Simulation summary

We ran r²SCAN on Y4Zn3Ga (R-3m, #166) (uniaxially strained by +3.6% along [1-100]) and found that its average DOS within approximately ±0.2 eV of the Fermi level is 0.767 states/eV per atom, its E(ε) − E(0) is 8.793 meV per atom and its σ (uniaxial, tension positive) is 3.507 GPa.

When NiCo6In (P4/mmm, #123) is calculated with HSE06, the average DOS within approximately ±0.2 eV of the Fermi level is 0.207 states/eV per atom, the spin polarization near EF is 11.12 % and the largest single-site spin moment (m_max) is 2.070 μB.